Crystal  Case  Method  Remark  Trap depth Ec − Et (+/0) [eV]  Trap depth Ec − Et (0/-) [eV]  Trap level Et − Ev (+/-) [eV]  Trap level Et − Ev (+/0) [eV]  Trap level Et − Ev (0/-) [eV]
substitutional N at the O site in low-density amorphous InGaZnO₄ (ρ = 5.24 g/cm³)  at the oxygen site bound to gallium at 1.84 and 1.84 Å and to zinc at 2.04 Å before defect formation  HSE06 (relaxed in HSE06)  a learned potential made the glass; not checked against measurements, and a related check on crystals missed; one site in one model  1.08  0.52  1.75  1.46  2.03